Calculated properties

amorphous InGaZnO4, Ga atom (bonded to 5 O; 2.61 Å from the defect) at an O vacancy holding two H (charge +2; as one H on metal and a hydroxyl; the missing O was bonded to 2 In, 1 Ga and 1 Zn; nearest metals Ga at 2.0 Å, In at 2.2 Å, Zn at 2.5 Å, In at 2.5 Å and Zn at 3.2 Å); DFT-r2SCAN (remark: such values missed their lab check; a learned potential made the glass); ⁷¹Ga quadrupole coupling C_Q (eQV_zz/h): 16.0 MHz; asymmetry parameter of the nuclear quadrupole interaction: 0.82